First-principles data

* MgCd4S3Se2 in Cm, Mn dopant on a Cd site (MnCd) (next to 4 Se), substitution level 1/12: B3PW91 calculated maximum bandgap in the neighbourhood of the Fermi energy 1.958 eV, calculated energy of the lowest unoccupied state relative to the highest occupied state 1.958 eV, total magnetic moment per cell 5 μ_B, largest on-site spin moment 4.432 μ_B